1. Si₂HCl₅ in P2₁/c, under 1.5 GPa: r2SCAN+D3(BJ) frequency of the lowest Γ-point optical mode (negative values denote imaginary frequencies) 18.40 cm^-1